Simulation summary

tetragonal Y5Cu2Al [No. 140] by r²SCAN => occupation n_4d per Y atom 2.1, band center ε_4d − E_F of occupied Y states -1.45 eV, occupation n_3d per Cu atom 9.7, band center ε_3d − E_F of occupied Cu states -3.32 eV, occupation n_3p per Al atom 2.6, band center ε_3p − E_F of occupied Al states -1.45 eV